Formula  Symmetry  System  Method  Remark  Result
Hf5Se7Te3  #156  +2.25% shear strain between [11-20] and [0001]  PBE+D3(BJ)  -  mean density of states in a window of roughly ±0.4 eV centred on EF 0.189 states/eV per atom; E(ε) − E(0) 0.628 meV/atom; τ_shear 0.346 GPa
TiMo2NiGe8  #6  -3% biaxial strain in the (010) plane  DFT (PBE)  -  mean density of states in a window of roughly ±0.4 eV centred on EF 0.357 states/eV per atom; E(ε) − E(0) 23.70 meV/atom; average in-plane stress (tensile positive) -7.931 GPa
Re3O4  #166  at 3 GPa  DFT (PBEsol)  -  mean density of states in a window of roughly ±0.4 eV centred on EF 0.449 states/eV per atom
delta-MoN  #186  +2.4% biaxial strain in the (0001) plane  r2SCAN meta-GGA  -  mean density of states in a window of roughly ±0.4 eV centred on EF 0.368 states/eV per atom
SbVSe4  #187  no spin  SCAN  -  mean density of states in a window of roughly ±0.4 eV centred on EF 0.650 states/eV per atom
SnCSi2S8  P3m1  -  PBE+D3(BJ)  doubtful  mean density of states in a window of roughly ±0.4 eV centred on EF 0.595 states/eV per atom
LaMn2Li3  #191  -1.2% uniaxial strain along [1-100]  PW91  -  mean density of states in a window of roughly ±0.4 eV centred on EF 0.743 states/eV per atom; maximum spin magnetic moment on a single atom 3.514 μ_B
MgTi2O4  Fd-3m  at 2.5 GPa  revPBE  -  mean density of states in a window of roughly ±0.4 eV centred on EF 0.575 states/eV per atom
Zr5CuSn3  #193  -  optB88-vdW  -  mean density of states in a window of roughly ±0.4 eV centred on EF 0.793 states/eV per atom
orthorhombic Ba2LaCu3O7  -  -  optB88-vdW  doubtful  mean density of states in a window of roughly ±0.4 eV centred on EF 0.387 states/eV per atom
Au3In5Sn3Sb  #38  +1.5% biaxial strain in the (001) plane  DFT (PBE)  -  mean density of states in a window of roughly ±0.4 eV centred on EF 0.427 states/eV per atom
Co4Ge7Si  #5  +0.75% uniaxial strain along [100]  DFT (PBE)  -  mean density of states in a window of roughly ±0.4 eV centred on EF 0.427 states/eV per atom; E(ε) − E(0) 0.370 meV/atom; uniaxial tensile stress (negative in compression) 1.386 GPa
Hf3ZrNb2N6  #156  -  DFT (PBE)  -  mean density of states in a window of roughly ±0.4 eV centred on EF 0.389 states/eV per atom
Fe2PdNi  #123  on the lattice of Fe2CoNi  DFT (PBEsol)  doubtful  mean density of states in a window of roughly ±0.4 eV centred on EF 1.198 states/eV per atom; maximum spin magnetic moment on a single atom 2.873 μ_B
CuCo6Ni5  #156  -  r2SCAN meta-GGA  -  mean density of states in a window of roughly ±0.4 eV centred on EF 0.851 states/eV per atom; near-EF spin polarization -66.57 %; maximum spin magnetic moment on a single atom 1.960 μ_B
AlB2Sb3  #187  -  DFT-LDA  -  mean density of states in a window of roughly ±0.4 eV centred on EF 0.334 states/eV per atom
HfPdTi  #62  at 10 GPa  r²SCAN+D3(BJ)  -  mean density of states in a window of roughly ±0.4 eV centred on EF 0.886 states/eV per atom
AgInCr4Se8  #216  -  DFT (PBEsol)  -  mean density of states in a window of roughly ±0.4 eV centred on EF 0.121 states/eV per atom; near-EF spin polarization 52.14 %; maximum spin magnetic moment on a single atom 2.768 μ_B
HfWCo2Si2  Pmc21  -  TPSS  -  mean density of states in a window of roughly ±0.4 eV centred on EF 0.516 states/eV per atom
Ti2Mo5CrN8  #156  +3% biaxial strain in the (0001) plane  DFT-LDA  -  mean density of states in a window of roughly ±0.4 eV centred on EF 0.574 states/eV per atom
SnWO5  #51  -2.4% biaxial strain in the (001) plane, other dimensions held  DFT (PBE)  -  mean density of states in a window of roughly ±0.4 eV centred on EF 0.151 states/eV per atom
AuCu5Sn6  P-3m1  +3% biaxial strain in the (10-10) plane, other dimensions held  DFT (PBEsol)  -  mean density of states in a window of roughly ±0.4 eV centred on EF 0.348 states/eV per atom; E(ε) − E(0) 19.13 meV/atom; average in-plane stress (tensile positive) 5.251 GPa
VNbS4  #51  -  BLYP  -  mean density of states in a window of roughly ±0.4 eV centred on EF 0.584 states/eV per atom
Pt4Ga7Al  #38  -  rSCAN  -  mean density of states in a window of roughly ±0.4 eV centred on EF 0.371 states/eV per atom